DFT results

compound  system  theory  remark  infrared intensity I_⊥ (per cell, field perpendicular to the surface plane) [km/mol]
β-Si3N4(0001) with NH2 and NH coverages of 6.0 and 6.0 nm⁻²  band of the Si-N stretch of NH2 bonded to Si (one mode per cell) at the reacting site before the step N-MoCl4* + NH3 → N-MoCl3(NH2)* + HCl (earlier: MoCl5 binds at N-H and loses Cl as HCl; one surface proton had also moved), 1.5 nm² supercell  DFT (PBEsol)  not checked against measurements  9.8
α-cristobalite SiO2(101) with 4.9 single silanols per nm²  band of the Si-O stretch of OH bonded to Si (mixed with the motion of the slab's own bonds; 3 modes per cell) at the reacting site after the step O-H* + SiMe3(NMe2) → O-SiMe3* + HNMe2, 1.6 nm² cell  rev-vdW-DF2  not checked against measurements; the product may have lower forms  21